Computed values

Crystal  Symmetry  System  Theory  Remark  Result
LuGaNb2O8  Cm  -  vdW-DF-cx  doubtful: it includes the strain energy of another functional's geometry  heat of formation -2.72 eV/atom
Ta2O5  Cmmm  at 3 GPa  r²SCAN  without LO-TO splitting  maximum zone-center phonon frequency (no LO-TO splitting) 888 cm⁻¹
InAlBi2  R3m  -  HSE06  -  electronic DOS in a window of about ±0.2 eV centered on the Fermi energy 0.029 states/eV per atom
La2Rh4NiPdB2  I4/mmm  +1.5% uniaxial strain along [001]  PBEsol  -  electronic DOS in a window of about ±0.2 eV centered on the Fermi energy 0.178 states/eV per atom; strain energy per atom 2.363 meV atom⁻¹; σ_uniaxial (tensile > 0) 3.309 GPa
AgCuAl6  P4/mmm  -  MS2  -  electronic DOS in a window of about ±0.2 eV centered on the Fermi energy 0.350 states/eV per atom
Al2CO  P-4m2  +4.5% biaxial strain in the (001) plane, other dimensions held  HSE06  -  computed direct band gap 2.534 eV
Pb3SnO6  R-3  +2% uniaxial strain along [11-20]  r²SCAN  -  computed bandgap 1.11 eV
Li6ZrSn  Amm2  -  PBEsol  -  lowest zone-center optical phonon frequency (negative if imaginary) 73.80 cm⁻¹
Ta2VCo2Ni  C2/m  -  r²SCAN  -  atomic volume 13.0 A^3/atom
CN  Pnnm  +0.5% biaxial strain in the (010) plane  PET-OMAD-S (machine-learned potential)  -  atomic volume 6.2 A^3/atom
BaSrCu2S2F2  P4mm  +3.6% shear strain between [110] and [001]  BEEF-vdW  -  computed bandgap 1.68 eV
α-ThSiO4  -  -  r²SCAN  -  VRH shear modulus G 60.99 GPa; aggregate Young's modulus Y (VRH) 164.3 GPa; c11 320.4 GPa; c12 49.02 GPa; c13 126.5 GPa; c33 402.2 GPa